DFT results

Q: What does PET-OMat-S (machine-learned potential) give for SnGeSi₆ in R3m, #160?
A: The cell volume per atom is 22 Å³ per atom.

Task: estimate the DFT-PBE result for Cd2STe in P-4m2.
Answer: cell volume per atom 31 Å³ per atom